Simulation summary

crystal	space group	case	functional	remark	activation energy for diffusion including vacancy formation in the titanium-rich limit [eV]	activation energy for diffusion including vacancy formation in the silicon-rich limit [eV]
Si2Ti	Fddd	vacancy-mediated magnesium diffusion, at a Si lattice site with a paired Si vacancy, cell axes ordered a < b < c, rich limits bounded by the pure elements or by spontaneously forming vacancies, no competing compounds included	r2SCAN	this method missed its lab check; diffusion in real samples may be far faster	2.33	3.12